Simulation summary

Pt(MeCp)Me3 adsorbed on chlorinated monoclinic HfO2(-111), with 2.3 terminal Cl and 6.9 bridging Cl per nm², coverage 0.76 per nm², intact by r2SCAN+rVV10 → energy cost of deforming the surface to its adsorbed geometry 0.01 eV, deformation energy of the adsorbate 0.03 eV, interaction energy (E_int) of the distorted fragments, adsorbate and surface -0.64 eV, adsorption energy contribution from nonlocal vdW correlation -0.48 eV